First-principles data

formula	space group	system	theory	remark	result
Y2Sc3Ni3	P4mm	-	DFT-r2SCAN	-	formation energy -0.28 eV atom⁻¹
NbRu3SnSb3 (niobium ruthenium tin antimonide)	R3, rhombohedral	(10-11) surface plane	r2SCAN+rVV10	perhaps lowered by a distortion	γ_surf 0.96 J/m2
monoclinic arsenic telluride	-	(401) surface plane	DFT-r2SCAN	-	γ_surf 0.08 J/m2
Si3S4	P212121, orthorhombic	-	DFT-r2SCAN	-	net magnetization 0.00 μB per atom
Ti3CuC2 MAX phase	-	-	DFT-r2SCAN	the magnetic order is undecided	maximum magnetic moment on an individual atom 0.10 μ_B; net magnetization 0.10 T; Fermi-level spin polarization magnitude 34 %; energy gain of the FM state over the most stable alternative spin configuration 3.2 meV per magnetic atom
Ba2Sb2Te5	P212121	-	HSEsol	-	net magnetization 0.00 μB per atom
TiTa2VCr5 intermetallic	R-3m, rhombohedral	-	DFT-r2SCAN	-	net magnetization 0.00 μB per atom
HgCdO2 (mercury cadmium oxide)	Pnnm, orthorhombic	-	r2SCAN+rVV10	-	incompressibility 76 GPa
KBa5Hf4OsTcO18	P2/m, monoclinic	-	DFT-r2SCAN	-	incompressibility 173 GPa
Nb5Fe2Al13 intermetallic	I4/m, tetragonal	-	DFT-PBEsol	-	maximum magnetic moment on an individual atom 2.38 μ_B; net magnetization 0.00 T; Fermi-level spin polarization magnitude 0.00 %; energy gain of the FM state over the most stable alternative spin configuration -106 meV per magnetic atom
Ca2MnAlN3	Cmcm	-	the learned potential PET-OMATPES, at its own relaxed structure and not DFT's	-	MLIP-relaxed volume 13.84 A^3/atom; ML-potential energy of formation for structures optimised with the same potential -0.970 eV atom⁻¹; machine-learned force field energy above the hull of competing phases at MLFF-optimised geometries 189 meV/atom
HfMo2O5 (hafnium molybdenum oxide)	C2/c, monoclinic	-	DFT-r2SCAN	-	crystallographic density D_x 8.12 g/cc; ΔE vs. competing phases 93 meV/atom; E_coh per atom 6.50 eV atom⁻¹
AgHg2InSe4 (silver mercury indium selenide)	I-42m, tetragonal	(101) surface plane	r2SCAN+rVV10	perhaps lowered by a distortion	γ_surf 0.35 J/m2
La12Cu5AlSi3Se12S16	P1	-	rev-vdW-DF2	-	theoretical band gap E_g 1.54 eV
AuTaSbS5	Pm	-	r2SCAN+rVV10	-	mean atomic volume 22.1 A^3/atom
TiIrCu2 intermetallic	P4/nmm, tetragonal	-	DFT-r2SCAN	-	net magnetization 0.00 μB per atom
Lu2Mn2O5 (lutetium manganese oxide)	Pnnm, orthorhombic	-	r2SCAN+U	-	crystallographic density D_x 7.59 g/cc
Bi8IrO15 (bismuth iridium oxide)	P1, triclinic	-	DFT-r2SCAN	-	net magnetization 0.00 μB per atom
Nb4V12SiB9	P4/mcc, tetragonal	(001) surface plane	DFT-r2SCAN	-	γ_surf 3.02 J/m2
MgCoTe3	P21	-	r2SCAN+rVV10	-	crystallographic density D_x 5.92 g/cc; ΔE vs. competing phases 49 meV/atom; E_coh per atom 3.34 eV atom⁻¹; N(E_F) 0.19 per eV per atom
SrGeO2	P21, monoclinic	-	DFT-r2SCAN	-	formation energy -2.33 eV atom⁻¹
TaCoSi2	P1	-	DFT-r2SCAN	-	mean atomic volume 12.8 A^3/atom
Fe5Si (iron silicide)	P-3m1, trigonal	-	DFT-r2SCAN	-	crystallographic density D_x 7.42 g/cc; ΔE vs. competing phases 1 meV/atom; E_coh per atom 4.82 eV atom⁻¹; N(E_F) 0.64 per eV per atom
Cu3MnScHfO6	P6322	-	r2SCAN+U	-	formation energy -2.32 eV atom⁻¹
GaCrMoTe4 (gallium chromium molybdenum telluride)	P3m1, trigonal	-	r2SCAN+rVV10	the magnetic order is undecided	maximum magnetic moment on an individual atom 3.84 μ_B; net magnetization 0.20 T; Fermi-level spin polarization magnitude 96 %; energy gain of the FM state over the most stable alternative spin configuration 0.0 meV per magnetic atom
Mn2Ni2GeSb	I-42d, tetragonal	-	DFT-r2SCAN	-	incompressibility 114 GPa
AcMnN2 (actinium manganese nitride)	C2, monoclinic	-	DFT-r2SCAN	-	energy required to liberate one N2 molecule 3.29 eV per molecule; relative mass loss Δm/m_0 for the first N2 release step 4.5 %
LaYGa2O6 (lanthanum yttrium gallium oxide)	I-4, tetragonal	-	r2SCAN+rVV10	-	crystallographic density D_x 5.96 g/cc; ΔE vs. competing phases 21 meV/atom; E_coh per atom 6.22 eV atom⁻¹
CuIr2O5 (copper iridium oxide)	P21, monoclinic	-	DFT-r2SCAN	-	crystallographic density D_x 10.33 g/cc; ΔE vs. competing phases 72 meV/atom; E_coh per atom 4.88 eV atom⁻¹; N(E_F) 0.46 per eV per atom
Ru2O2(SO4)	P42/mbc, tetragonal	-	r2SCAN+rVV10	-	maximum magnetic moment on an individual atom 0.88 μ_B; net magnetization 0.00 T; energy gain of the FM state over the most stable alternative spin configuration -103 meV per magnetic atom
Li2BeO2	Ibam	-	DFT-r2SCAN	-	crystallographic density D_x 2.35 g/cc; ΔE vs. competing phases 16 meV/atom; E_coh per atom 4.90 eV atom⁻¹
Cu2Sb	P4/nmm	-	DFT-r2SCAN	-	net magnetization 0.00 μB per atom